With RPBE ΔSCF on r2SCAN+rVV10 geometries, we obtain for a P atom (bonded to 3 H, and to Cu of the surface) of intact adsorbed PH3 on clean Cu(100) surface (0.99 nm⁻² coverage) (remark: its lab check passed, but had no case like this) a core-level P 2p3/2 binding energy (from the Fermi level, calibrated to one measured line) of 131.05 eV. With r2SCAN ΔSCF on HSE06 geometries, we obtain for an added P atom (bonded to 3 O at 1.59 to 1.64 Å; 4.3 Å into the amorphous SiO2 from the interface) at a Si dangling bond (backed by three O) with P in place of the Si (charge 0; 4.3 Å into the amorphous SiO2 from the interface) in a stack of SiO2 on (110) silicon (remark: atoms' shifts narrowly missed their lab check; one small model of the interface) a core-level P 2p3/2 binding energy (from the valence band maximum of Si, calibrated to one measured line) of 132.88 eV.